Calculated properties

Formula, Symmetry, Theory, Remark, Energy of mixing from HfO2 and ZrO2 in the P42/nmc structure [meV/atom]
HZO, "I4₁/a, No. 88", sX-LDA, doubtful: it includes the strain energy of another functional's geometry, 0.259
HfZr₃O₈, "I4̄2m, No. 121", sX-LDA, doubtful: it includes the strain energy of another functional's geometry, 0.769